Within DFT (r2SCAN), a neutral Sc vacancy in ScPd2Pb (Fm-3m) (32-atom cell, from the pure elements) is found to have an energy of formation of 2.74 eV.